Calculated properties

Within DD-PBE0 on HSE06 geometries, a Rh dopant on a Ga site (RhGa) in wurtzite GaN in P63mc, No. 186 (charge 0, spin 1, about C3v symmetry, nucleus: N with 3 Ga at 1.96 Å and 1 Rh at 1.99 Å, 1.99 Å from the atom with the most spin) is found to have an isotropic hyperfine parameter A_iso of ¹⁴N of -1.06 MHz, a ¹⁴N anisotropic hyperfine constant b (A∥ = a + 2b) of -1.28 MHz, an e²Qq/h (¹⁴N) of 2.26 MHz and an atomic spin population (Voronoi partitioning) of 0.011 electrons.
Within rev-vdW-DF2, the band of the rock of CH3 bonded to Si (mixed with the antisymmetric Si-C stretch of CH3 bonded to Si; the 2nd highest in wavenumber of 3 such; 2 modes per cell) at the reacting site after the step O-H* + SiMe3(NMe2) → O-SiMe3* + HNMe2 on hydroxylated monoclinic ZrO2(001) slab carrying 7.5 bridging OH groups per square nanometer (cell area 1.1 nm²) (remark: not checked against measurements; the product may have lower forms) is found to have an integrated IR absorption intensity per cell, polarised along the surface normal of 3.4 km/mol.
an extra Ar atom in amorphous Ti37Al27C36 (mean over cells, without zero-point energy) was studied in RPBE on rescaled r2SCAN geometries (remark: not checked against measurements; a saddle's energy may be too low, if the glass itself settled; an unconverged hop may be higher; leaves out a cell with no converged saddle; for H in metallic glasses such barriers are mostly above the measured ones; a learned potential made the glass), where its activation energy of permeability per atom relative to Ar gas equals 6.72 eV.
gaseous HfCl4(OMe2) (name: tetrachloro(dimethyl ether)hafnium) was studied in binary-encounter-Bethe (BEB) theory on G0W0 levels//ωB97X-D3(BJ) (remark: not checked against measurements), where its maximum total EI cross section equals 25.3 Å² and its E(σ_max) for electron-impact ionization equals 72 eV.
Within G0W0@ωB97X-D3(BJ)//ωB97X-D3(BJ), gaseous BH3(OH2) (name: aquatrihydridoboron) is found to have a binding energy of the occupied level numbered 1 from the HOMO, degenerate sets counted once of 11.4 eV, a binding energy of the occupied level numbered 2 from the HOMO, degenerate sets counted once of 11.6 eV, a binding energy of the occupied level numbered 3 from the HOMO, degenerate sets counted once of 14.3 eV, a binding energy of the occupied level numbered 4 from the HOMO, degenerate sets counted once of 16.2 eV and a binding energy of the occupied level numbered 5 from the HOMO, degenerate sets counted once of 19.0 eV.
Within HSE06 on r2SCAN geometries, an O atom (bonded to 1 Ga and 2 Zn; to 2 Ga and 1 Zn without the defect; 3.95 Å from the defect) at an O vacancy (charge +2; the missing O was bonded to 3 Ga; nearest metals Ga at 1.7 Å, Ga at 1.9 Å, Ga at 2.5 Å, Ga at 3.3 Å and Zn at 3.3 Å) in amorphous gallium-zinc oxide (2:1 Ga:Zn) (remark: such values missed their lab check; a learned potential made the glass; includes a lasting rearrangement of the glass) is found to have a C_Q(¹⁷O) of 5.85 MHz.
A Ga atom (bonded to 4 O; 1.83 Å from the defect) at an O vacancy with one H 2.5 Å away (charge +1; as H on metal; the missing O was bonded to 3 Ga; the metals nearest to the vacant site are Ga at 1.8 Å, Ga at 2.2 Å, Ga at 2.3 Å, Zn at 2.8 Å and Ga at 3.1 Å) in In-Ga-Zn oxide (amorphous, 1:4:1 metal atomic ratio) was studied in r²SCAN (remark: such values missed their lab check; a learned potential made the glass), where its ⁷¹Ga quadrupole coupling C_Q (eQV_zz/h) equals 17.1 MHz and its electric field gradient asymmetry parameter equals 0.23.
Within r2SCAN+rVV10, a parallel bilayer of CdI2-type ZnBr2 with its upper layer shifted 1/6 of the cell's long diagonal from AbC CaB stacking (sites lettered from the bottom, anions in capitals, AbC AbC is at 1/3) (remark: not checked against measurements) is found to have a total energy referenced to the AbC AbC stacking order of 32.85 meV per unit cell and a perpendicular distance between facing atomic planes of neighbouring layers of 3.615 Å.
Within CCSD(T)//ωB97X-D3(BJ), gaseous GaMe2(OAc) (name: (acetato)dimethylgallium) (remark: not checked against measurements) is found to have a vertical ionization energy of 10.04 eV and a first adiabatic ionization energy of 9.04 eV.
The band of the symmetric C-H stretch of CH3 bonded to C (one mode per cell) at the reacting site after the step O-MoCl4* + BEt3 → O-MoEtCl3* + BEt2Cl (earlier: MoCl5 binds at O-H and loses Cl as HCl) on α-cristobalite SiO2(101) with 4.9 single silanols per nm² (1.6 nm² cell) was studied in rev-vdW-DF2 (remark: not checked against measurements; the product may have lower forms), where its integrated IR absorption intensity per cell, polarised along the surface normal equals 0.2 km/mol.
Within r2SCAN with half a core hole, an O atom (neighbours Ga at 1.84 Å (which has 5 O), Zn at 1.99 Å (5 O), Zn at 2.06 Å (5 O), In at 2.11 Å (5 O)) in In-Ga-Zn oxide (amorphous, 5:1:6 metal atomic ratio) (undefected host, quenched structure no. 5, broadening width 1 eV, energies corrected to reproduce the experimental peak in ZnO) (remark: not checked against measurements; a learned potential made the glass) is found to have a cross section at the 1st of 3 maxima in the O K-edge NEXAFS spectrum of 1.20 Mb, a X-ray absorption cross-section σ at the 2nd of 3 O K-edge peaks of 0.72 Mb and a σ_peak (O K-edge XAS, peak 3 of 3) of 0.80 Mb.
A C atom (bonded to N and 3 C) of intact adsorbed Ta(NtBu)(NEt2)3 on pristine C54 TiSi2(001) (adsorbed at a surface density of 0.64 × 10¹⁴ per cm²) was studied in RPBE ΔSCF on r2SCAN+rVV10 geometries (remark: its lab check passed, but had no case like this; the thin slab distorts; the surface is metastable, as it has a lower form; partly dissociated, with a bond stretched by over 18%; at best metastable, as a reacted form is lower; a bond of the surface opens), where its BE(C 1s) relative to the Fermi edge with single-line experimental calibration equals 286.53 eV.
Within RPBE on r2SCAN geometries, dissolved Sc in W in Pm-3n (remark: the same calculation in r2SCAN missed its lab check on differences between solutes) is found to have an equilibrium activation energy for diffusion by the vacancy mechanism, relative to its most stable site of 6.22 eV.
Within LAK with a full core hole on r2SCAN geometries, an O atom (neighbours In at 2.08 Å (which has 5 O), In at 2.14 Å (6 O), In at 2.21 Å (6 O), In at 2.30 Å (6 O)) in amorphous indium-zinc oxide (5:1 In:Zn) (undefected host, quenched structure no. 5, broadening width 1 eV, energies corrected to reproduce the experimental peak in ZnO) (remark: such values missed their lab check; a learned potential made the glass) is found to have an O K-edge absorption onset at a cross section of 0.25 Mb of 531.95 eV, an O K-edge XAS centroid (528–548 eV) of 538.30 eV, an O K-edge XAS peak position (1st of 2 peaks) of 533.8 eV and an energy of the 2nd of 2 peaks in the O K-edge XANES of 540.0 eV.
Within transition-state theory on HSE06-D3(BJ)//r2SCAN+rVV10, the reaction B(CH3)3(g) → B(CH3)2* + CH3* (dissociative adsorption; the two halves go to the two atoms of one dimer) at whichever two nearby dimer atoms give the lowest path (bare Si and bare Si) on (2×1) Si(001) at zero adsorbate coverage (2.36 nm² supercell) (remark: r2SCAN+rVV10 missed its lab check on barriers) is found to have a lg(r/s⁻¹) per vacant site for reaction from the gas phase at 400 °C and 1 Torr of 3.3, a lg(r/s⁻¹) per vacant site for reaction from the gas phase at 600 °C and 1 Torr of 2.6, a lg(r/s⁻¹) per vacant site for reaction from the gas phase at 800 °C and 1 Torr of 2.2, a lg(r/s⁻¹) per vacant site for reaction from the gas phase at 1000 °C and 1 Torr of 1.9, a base-10 logarithm of the forward reaction rate constant (s⁻¹) from the adsorbed complex at 400 °C of 10.7 and a base-10 logarithm of the forward reaction rate constant (s⁻¹) from the adsorbed complex at 600 °C of 11.0.
Within HSE, a F dopant on an O site adjacent to a Ge dopant on a La site (FO–GeLa) in hexagonal La2O3 (charge +1, spin 1/2, on the O site with 6 La at a mean 2.73 Å, about Cs symmetry, nucleus: Ge with 4 O at 1.88 to 1.93 Å, part of the defect and with the most spin) (remark: this charge is never the stable one) is found to have a ⁷³Ge quadrupolar coupling constant of 25.5 MHz, an asymmetry parameter η of 0.09, an atomic spin population (Voronoi partitioning) of 0.430 electrons, a PAW-sphere s spin population of the atom of 0.191 electrons, a l = 1 component of the spin population in the atom's PAW sphere of 0.082 electrons and a d-orbital spin population in the atom's PAW sphere of 0.009 electrons.